Crystal & Case & Functional & Remark & Result \\
\hline
(010) face of orthorhombic NiSi (Pnma, b shortest), initially bare, with hydrogen adsorbed at an areal density of 21.3 atoms nm⁻² & reaction H(g) → H(surface), 1.13 nm² cell & rev-vdW-DF2//r²SCAN+rVV10 & not checked against measurements; a rebuilt layer, which a real surface needn't reach; the starting surface has a lower form & mean reaction energy (from zero up to this coverage) -2.59 eV \\
Si$_{0.5}$Ge$_{0.5}$(100)-(2×1), with one H on each dimer atom, after adsorbing 1.6 HCl per nm² & reaction HCl(g) → HCl(surface, split or whole), 1.23 nm² cell & (RPA+rSE)@PBEsol//r²SCAN+rVV10 & r2SCAN+rVV10 missed its lab check on metals; a rebuilt layer, which a real surface needn't reach; one random arrangement of the alloy & mean reaction energy (from zero up to this coverage) -1.01 eV \\
initially bare β-Si3N4(10-10), after replacing 3.0 N per nm² by 3 Cl each & reaction N(surface) + 3/2 Cl2(g) → 3 Cl(surface) + 1/2 N2(g), 1.32 nm² cell & rev-vdW-DF2//r²SCAN+rVV10 & not checked against measurements; a rebuilt layer, which a real surface needn't reach; this coverage is unstable against its neighbours, or a lower structure was missed & mean reaction energy (from zero up to this coverage) -5.54 eV \\
a-HfO$_2$ (initially 6.7 OH/nm²) with 0.8 OH/nm² replaced by F & reaction OH(surface) + HF(g) → F(surface) + H2O(g), 1.20 nm² cell & rev-vdW-DF2//r²SCAN+rVV10 & not checked against measurements; one patch of a glass that a learned potential made & mean reaction energy (from zero up to this coverage) -0.72 eV \\
initially bare α-quartz SiO2(0001), closed by siloxane bridges, after replacing 2.8 O per nm² by 2 Cl each & reaction O(surface) + Cl2(g) → 2 Cl(surface) + 1/2 O2(g), 1.44 nm² cell & RPBE//r²SCAN+rVV10 & not checked against measurements; a rebuilt layer, which a real surface needn't reach & mean reaction energy (from zero up to this coverage) 0.93 eV \\
O-adsorbed Cu(111) (θ = 27.3 O/nm², initially adsorbate-free surface) & reaction 1/2 O2(g) → O(surface), 0.66 nm² cell & RPBE//r²SCAN+rVV10 & r2SCAN+rVV10 missed its lab check; a rebuilt layer, which a real surface needn't reach & mean reaction energy (from zero up to this coverage) -0.87 eV; mean reaction energy (from 18.2 per nm² up to this coverage) -0.84 eV \\
initially bare GaAs(110), after adsorbing 3.0 Cl per nm² & reaction Cl(g) → Cl(surface), 1.35 nm² cell & rev-vdW-DF2//r²SCAN+rVV10 & r2SCAN+rVV10 missed its lab check on metals; a rebuilt layer, which a real surface needn't reach & mean reaction energy (from zero up to this coverage) -3.14 eV \\
initially bare Al(110), after adsorbing 6.7 O per nm² & reaction O(g) → O(surface), 0.90 nm² cell & r²SCAN+rVV10 & this method missed its lab check; a rebuilt layer, which a real surface needn't reach & mean reaction energy (from zero up to this coverage) -7.56 eV \\
hydroxyl-terminated MgO(111) slab with 13.1 bridging OH per nm², modified by substituting Cl for 6.6 OH per nm² & reaction OH(surface) + HCl(g) → Cl(surface) + H2O(g), 0.92 nm² cell & rev-vdW-DF2//r²SCAN+rVV10 & not checked against measurements & mean reaction energy (from zero up to this coverage) 0.19 eV; mean reaction energy (from 3.3 per nm² up to this coverage) 0.56 eV \\
AlN(10-10) slab with 4.3 HBr per nm² adsorbed on its originally bare surface & reaction HBr(g) → HBr(surface, split or whole), 0.93 nm² cell & HSE06//r²SCAN+rVV10 & not checked against measurements & mean reaction energy (from zero up to this coverage) -3.31 eV; mean reaction energy (from 3.2 per nm² up to this coverage) -3.30 eV \\
HF/Si(100) at a coverage of 3.4 HF per nm², starting from the clean p(2×2) buckled-dimer surface & reaction HF(g) → HF(surface, split or whole), 1.18 nm² cell & RPBE//r²SCAN+rVV10 & r2SCAN+rVV10 missed its lab check on metals & mean reaction energy (from zero up to this coverage) -2.60 eV; mean reaction energy (from 1.7 per nm² up to this coverage) -2.63 eV \\
F-adsorbed W(110) (θ = 28.3 F/nm², initially adsorbate-free surface) & reaction F(g) → F(surface), 0.85 nm² cell & RPBE//r²SCAN+rVV10 & r2SCAN+rVV10 missed its lab check; a rebuilt layer, which a real surface needn't reach & mean reaction energy (from zero up to this coverage) -4.18 eV \\
initially unpassivated NiAl(110) with bromine adsorbed to an areal density of 13.0 atoms/nm² & reaction Br(g) → Br(surface), 0.92 nm² cell & rev-vdW-DF2//r²SCAN+rVV10 & r2SCAN+rVV10 missed its lab check; a rebuilt layer, which a real surface needn't reach & mean reaction energy (from zero up to this coverage) -2.73 eV \\
rearranged fluorinated m-ZrO$_2$(-111) with surface F, after HF adsorption to a coverage of 3.0 nm⁻² & reaction HF(g) → HF(surface, split or whole), 1.33 nm² cell & HSE06//r²SCAN+rVV10 & not checked against measurements; a rebuilt layer, which a real surface needn't reach & mean reaction energy (from zero up to this coverage) -0.66 eV; mean reaction energy (from 1.5 per nm² up to this coverage) -0.66 eV \\
rearranged fluorinated β-Ga$_2$O$_3$(010) (terminal F and μ-F) + 2.9 adsorbed HF/nm² & reaction HF(g) → HF(surface, split or whole), 1.37 nm² cell & RPBE//r²SCAN+rVV10 & not checked against measurements; a rebuilt layer, which a real surface needn't reach & mean reaction energy (from zero up to this coverage) -0.56 eV; mean reaction energy (from 1.5 per nm² up to this coverage) -0.76 eV \\
1L-MoS$_2$ after adsorption of 5.7 O/nm² & reaction 1/2 O2(g) → O(surface), 1.40 nm² cell & r²SCAN+rVV10 & not checked against measurements; a rebuilt layer, which a real surface needn't reach & mean reaction energy (from zero up to this coverage) -1.03 eV; mean reaction energy (from 2.9 per nm² up to this coverage) -1.55 eV \\
TiO$_2$(110) (rutile, initially clean) + 0.9 HCl(ads) per nm² & reaction HCl(g) → HCl(surface, split or whole), 1.15 nm² cell & HSE06//r²SCAN+rVV10 & not checked against measurements; sensitive to the slab's thickness & mean reaction energy (from zero up to this coverage) -1.23 eV \\
initially bare Ni(100), after adsorbing 12.5 H per nm² & reaction H(g) → H(surface), 0.96 nm² cell & rev-vdW-DF2//r²SCAN+rVV10 & r2SCAN+rVV10 missed its lab check; its electronic state is in doubt & mean reaction energy (from zero up to this coverage) -2.95 eV \\
initially bare bixbyite In2O3(111), after adsorbing 13.5 H per nm² & reaction 1/2 H2(g) → H(surface), 1.78 nm² cell & HSE06//r²SCAN+rVV10 & not checked against measurements; a rebuilt layer, which a real surface needn't reach; electrons probably enter the slab's conduction band, so it's sensitive to the cell and method; its electronic state is in doubt & mean reaction energy (from zero up to this coverage) -0.18 eV; mean reaction energy (from 10.1 per nm² up to this coverage) 0.27 eV \\
GaN(0001) surface precovered with 3/4 ML OH and 1/4 ML H$_2$O atop Ga, with 7.6 HCl per nm² then adsorbed & reaction HCl(g) → HCl(surface, split or whole), 1.05 nm² cell & rev-vdW-DF2//r²SCAN+rVV10 & not checked against measurements; a rebuilt layer, which a real surface needn't reach; the polar slab has an unscreened field; the starting surface has a lower form & mean reaction energy (from zero up to this coverage) -0.96 eV; mean reaction energy (from 5.7 per nm² up to this coverage) -0.07 eV \\
O-adsorbed Pt(111) (θ = 3.7 O/nm², initially adsorbate-free surface) & reaction O(g) → O(surface), 0.80 nm² cell & r²SCAN+rVV10 & this method missed its lab check; r2SCAN+rVV10's magnetism here may be an artefact & mean reaction energy (from zero up to this coverage) -4.18 eV \\
initially bare Ge(100), with buckled dimers (p(2×2)), after adsorbing 4.7 HCl per nm² & reaction HCl(g) → HCl(surface, split or whole), 1.28 nm² cell & rev-vdW-DF2//r²SCAN+rVV10 & r2SCAN+rVV10 missed its lab check on metals; a rebuilt layer, which a real surface needn't reach & mean reaction energy (from zero up to this coverage) -1.20 eV; mean reaction energy (from 3.1 per nm² up to this coverage) -0.40 eV \\
previously adsorbate-free noncrystalline InGaZnO$_4$ surface in which 1.7 oxygen atoms per nm² have been exchanged for sulfur & reaction O(surface) + H2S(g) → S(surface) + H2O(g), 1.16 nm² cell & r²SCAN+rVV10 & not checked against measurements; one patch of a glass that a learned potential made & mean reaction energy (from zero up to this coverage) -1.39 eV; mean reaction energy (from 0.9 per nm² up to this coverage) -1.34 eV \\
Ru(0001) surface with a (2×2) quarter-monolayer oxygen overlayer at hcp sites and 4.0 subsequently adsorbed chlorine atoms per nm² & reaction Cl(g) → Cl(surface), 1.01 nm² cell & RPBE//r²SCAN+rVV10 & r2SCAN+rVV10 missed its lab check; a rebuilt layer, which a real surface needn't reach & mean reaction energy (from zero up to this coverage) -2.85 eV \\